DFT results

| Formula | Case | Functional | Remark | Transition level above valence band of amorphous InGa3Zn2O8 (+2/+1) [eV] | Transition level above valence band of amorphous InGa3Zn2O8 (+2/0) [eV] |
|---|---|---|---|---|---|
| oxygen vacancy near the a-HfO$_{2}$/a-InGa$_{3}$Zn$_{2}$O$_{8}$ interface | depth in a-HfO$_{2}$ = 2.0 Å, relative to interface 1 | TASK | one site in one model; one charge is only metastable; includes a wider rearrangement of the stack; a lower structure may be missing; the same calculation in HSE06 missed its lab check | 4.75 | 4.06 |
| oxygen vacancy near the a-Al$_{2}$O$_{3}$/a-InGa$_{3}$Zn$_{2}$O$_{8}$ interface | at a depth of 0.3 Å in amorphous InGa$_{3}$Zn$_{2}$O$_{8}$ from interface 1, with 1 Al, 1 Ga and 1 Zn nearest neighbors | r²SCAN | one site in one model; one charge is only metastable; the glass itself may hold the carrier; includes a wider rearrangement of the stack; not converged with the cell's size; a lower structure may be missing; the same calculation in HSE06 missed its lab check | 2.19 | 1.72 |